DFT results

1. W3MnB4 (Pmm2): r2SCAN tungsten 5d density of states at the Fermi energy per eV per tungsten atom 0.45, manganese 3d density of states at the Fermi energy per eV per manganese atom 0.65, boron 2p density of states at the Fermi energy per eV per boron atom 0.078
2. Ni3Pt (I4/mmm, no. 139): r2SCAN nickel 3d density of states at the Fermi energy per eV per nickel atom 1.27, platinum 5d density of states at the Fermi energy per eV per platinum atom 0.50
3. BaCeZn2Si2 (P-3m1, no. 164): r2SCAN barium 5d density of states at the Fermi energy per eV per barium atom 1.25, cerium 5d density of states at the Fermi energy per eV per cerium atom 1.15, cerium 4f density of states at the Fermi energy per eV per cerium atom 0.55, zinc 3d density of states at the Fermi energy per eV per zinc atom 0.010, silicon 3p density of states at the Fermi energy per eV per silicon atom 0.14
4. Zr3NbFe4 (P4/mmm, no. 123): r2SCAN zirconium 4d density of states at the Fermi energy per eV per zirconium atom 0.40, niobium 4d density of states at the Fermi energy per eV per niobium atom 0.74, iron 3d density of states at the Fermi energy per eV per iron atom 0.43